Simulation summary

When a polar o-phase (Pca21) HfO2 (001) film with 6 layers of metal ions and vacuum on both sides (bulk polarization along c, 1×2 supercell (52 Å²) containing 2 In in place of Hf in the central layers and 1 O vacancy, with 2 OH⁻ bound to the positive termination and as many H⁺ to the negative) is calculated with one-shot HSE06 on r2SCAN+rVV10 orbitals and geometries (remark: not checked against measurements; sensitive to the arrangement of H; the k-mesh can miss a band edge), the IE (positive polar face) is 7.45 eV, the ionization energy (IE) at the face with negative polarization charge is 7.82 eV, the P+ surface electron affinity is 2.17 eV, the electron affinity (EA) on the face with negative polarisation charge is 2.55 eV and the calculated VBM–CBM gap (counting any surface states) is 5.27 eV.

When Cu4NaSb2 (space group R-3m) (r²SCAN geometry) is calculated with hybrid DFT (HSE06), the average Fermi velocity is 10.1 ×10⁵ m/s.

When the gas-phase reaction In(NEt2)3 + H2S → In(NEt2)2(SH) + HNEt2 is calculated with transition-state theory on ωB97M-V (remark: not checked against measurements; the reactants first form a complex; the barrier from the reactants' complex may be much higher), the lg(k′/s⁻¹) at 200 °C and 100 Pa coreactant partial pressure, pseudo-first-order is 3.6, the lg(k′/s⁻¹) at 300 °C and 100 Pa coreactant partial pressure, pseudo-first-order is 3.2 and the lg(k′/s⁻¹) at 400 °C and 100 Pa coreactant partial pressure, pseudo-first-order is 2.9.

We ran a collision-limit estimate on PBE0-D3(BJ) on the gas-phase reaction Ru(EtCp)Me(CO)2 → RuMe(CO)2 + EtCp (remark: not checked against measurements) and found that its log10 of an upper bound on the high-pressure rate constant in s⁻¹ at 200 °C is -22.5, its log10 of an upper bound on the high-pressure rate constant in s⁻¹ at 300 °C is -14.8 and its log10 of an upper bound on the high-pressure rate constant in s⁻¹ at 400 °C is -9.4.

When the reaction N-H* + RuCp2 → N-Ru(C5H5)* + CpH (RuCp2 = bis(cyclopentadienyl)ruthenium) at a full inhibitor layer of acetic acid (bound by AcOH + NH2* → C2H3O2* + NH3; 4.3 per nm²) on amorphous Si3N4 with 4.3 NH2 and 4.3 NH per nm² (1.16 nm² cell, gas at 10 Pa) is calculated with transition-state theory on optB88-vdW//r2SCAN+rVV10 (remark: not checked against measurements; its edge-sharing tetrahedra may be unusually reactive; one patch of a glass that a learned potential made; the slab has a lower form; with estimated vibrations), the activation energy of the reaction from the adsorbed state, from the local Arrhenius slope at 250 °C is 3.19 eV, the log10 k_fwd (k_fwd in s⁻¹, adsorbed reactant) at 250 °C is -19.0, the lg(k_rev/s⁻¹), T = 250 °C is 4.3, the Arrhenius activation energy for product desorption into the gas phase at 250 °C is 1.13 eV, the lg(k_des/s⁻¹) for gaseous product desorption, T = 250 °C is 7.4 and the log10 γ (γ = reaction probability per collision) at 250 °C is -27.4.

When Si2* -> 2 Si* on Al-terminated Al3Ti(110) is calculated with rev-vdW-DF2, the breaking Si–Si bond length in the transition state is 3.26 Å, the magnitude of the TS imaginary frequency with the slab atoms held fixed is 89 cm-1, the Q_ads^TS (Bader, net) is -2.57 e and the zero-point vibrational energy correction to the forward reaction barrier is -0.02 eV.

We ran DFT (r2SCAN) on As on Si's site next to interstitial O in diamond cubic Si (space group Fd-3m) (charge +1, Cs symmetry, local vibrational mode: the 2nd highest of 2, mostly of atoms other than the defect's O) and found that its harmonic frequency is 632 cm-1, its vibrational wavenumber in the harmonic approximation using a cell with 64 sites and a single k point is 640 cm-1 and its harmonic wavenumber after ¹⁶O → ¹⁸O isotopic substitution of the defect's oxygen is 630 cm-1.

We ran PBE0-D3(BJ)/SMD//B3LYP-D4 on the aqueous-phase reaction between HF and SiH(OH)3 forming SiF(OH)3 and H2 (1 molar in pure water, molecules treated as undissociated, explicit solvent omitted) (remark: checked against only a few measurements; the continuum hydrates HF too weakly) and found that its Gibbs free energy of reaction at 25 °C is -114.7 kJ/mol.

When interstitial H near the a-SiO2/a-InGaZnO4 interface (model 2) (z = 0.8 Å into a-InGaZnO4 (z = 0 at interface 2), nearest bonded atoms 1 O at q = +1, 1 Ga and 1 In at q = -1) is calculated with DFT (r2SCAN) (remark: one site in one model; shallow levels aren't counted), the equilibrium charge state over the entire bandgap of amorphous InGaZnO4 is 1 e.

When polar orthorhombic (Pca21) HfO2 with Sc on 9.38% of the cation sites and P on 9.38% of the cation sites (fully relaxed, single Hf26Sc3P3O64 SQS) is calculated with DFT (LDA) (remark: not checked against measurements), the bulk modulus K (VRH) is 181 GPa and the polycrystalline shear modulus in the Hill approximation is 85 GPa.

We ran ωB97M-V//r2SCAN+rVV10 on ClF3 adsorbed on fluorinated wurtzite ZnO(10-10), with 11.9 F per nm² (coverage 0.75 per nm², intact) (remark: not checked against measurements; the surface is metastable, as it has a lower form; at best metastable, as a reacted form is lower in r2SCAN+rVV10) and found that its adsorption energy, negative when adsorption is favourable is -0.67 eV.

When the Cr(Zr) defect in HZO (space group P-1) (chemically ordered alloy) is calculated with r2SCAN with HSE06 band edges (remark: less sure for a partly filled d or f shell; the host's gap may be too narrow; this method missed its lab check), the (1−/2−) CTL above the VBM is 4.66 eV and the (1−/2−) CTL below the CBM is 0.71 eV.

When an isolated neutral F–Ta atom pair (lowest-lying state found, rV(r)/(Z_1Z_2) in atomic units) is calculated with scalar-relativistic r2SCAN (remark: not checked against measurements; lacks spin-orbit coupling, which matters here), the screening function φ(0.8 Å) is 0.0137, the screening function φ(0.9 Å) is 0.00891, the screening function φ(1 Å) is 0.00570, the screening function φ(1.1 Å) is 0.00348, the screening function φ(1.2 Å) is 0.00189 and the screening function φ(1.3 Å) is 0.000761.

We ran ωB97M-V/SMD//B3LYP-D4 with no outer waters on the aqueous conversion of [VO2(H2O)4]⁺ (distorted octahedral, singlet) to [VO2(H2O)3]⁺ (trigonal bipyramidal, singlet) (equation balanced using liquid H2O) (remark: not checked against measurements) and found that its standard ΔG at 25 °C is 1.6 kJ/mol.

We ran r2SCAN+rVV10//rev-vdW-DF2 on Si3H8* decomposition to SiH3SiH2SiH2* + H* on the Si termination of C49-TiSi2(021) in the a < c < b cell setting (remark: not checked against measurements; an adsorbate has partly split) and found that its energy change of the surface reaction, each species adsorbed on its own is -0.83 eV.

We ran rev-vdW-DF2 on BO* → B* + O* on W(110) (remark: not checked against measurements) and found that its energy change of the surface reaction, each species adsorbed on its own is -0.43 eV.